First-principles data

formula & symmetry & functional & average volume per atom [Å3/atom] \\
\hline
rhombohedral Ir$_{4}$As$_{4}$TeSe$_{3}$ & R3 & mBEEF & 18 \\